formula	space group	system	functional	result
orthorhombic NbRh5	Cmmm	(100) surface, 5.7 Å film	DFT-r2SCAN	density of states within about 0.2 eV of the Fermi level 1.433 states/eV per atom
YFeB	P4/nmm	-	DFT-PBEsol	density of states within about 0.2 eV of the Fermi level 0.983 states/eV per atom; spin polarisation near the Fermi level -22.51 %; shear modulus (Hill average) 47.16 GPa; Young's modulus (Hill average) 116.3 GPa; elastic constant C11 141.4 GPa; elastic constant C12 34.18 GPa
LaCrAs2	-	(11-20) film, about 8 Å thick (on the ordered crystal's own axes)	DFT-PBEsol	density of states within about 0.2 eV of the Fermi level 0.489 states/eV per atom; spin polarisation near the Fermi level 22.54 %; largest spin moment on one atom 2.745 μB
hexagonal TaSn2	P6222	(0001) surface, 9.8 Å film	r²SCAN+SOC	density of states within about 0.2 eV of the Fermi level 0.790 states/eV per atom
Zr4CoAg	P4/mmm	(110) surface, 4.5 Å film	DFT-PBEsol	density of states within about 0.2 eV of the Fermi level 1.155 states/eV per atom; largest spin moment on one atom 0.000 μB
rhombohedral Sc4RuZnGa2	R-3m	(10-10) surface, 6.7 Å film	DFT-HSE06	density of states within about 0.2 eV of the Fermi level 0.441 states/eV per atom
orthorhombic CaAuZn2	Cmcm	-	DFT-PBEsol	density of states within about 0.2 eV of the Fermi level 0.547 states/eV per atom; shear modulus (Hill average) 23.86 GPa; Young's modulus (Hill average) 64.51 GPa; Poisson's ratio (Hill average) 0.352; longitudinal speed of sound in a polycrystal 3.600 km/s; transverse speed of sound in a polycrystal 1.720 km/s
trigonal dihafnium sulfide	P-3m1	(11-20) surface, 10.3 Å film	DFT-HSE06	density of states within about 0.2 eV of the Fermi level 0.362 states/eV per atom